First-principles data

Task: estimate the PET-OMAD-S (machine-learned potential) result for PbK4Te3 (space group I4/mcm, tetragonal).
Answer: ΔE_f -0.8 eV/atom

Q: What does SevenNet-0 (machine-learned potential) give for Rh3Re (space group P6_3/mmc, hexagonal)?
A: The ΔE_f is -0.1 eV/atom.

Task: estimate the AM05 result for Cd3Pd3Sb2 (space group Pm, monoclinic) (remark: doubtful: it includes the strain energy of another functional's geometry).
Answer: ΔE_f -0.3 eV/atom

Task: estimate the PBE+U result for Tl4Mn5Li3O12 (space group C2/m, monoclinic).
Answer: ΔE_f -1.6 eV/atom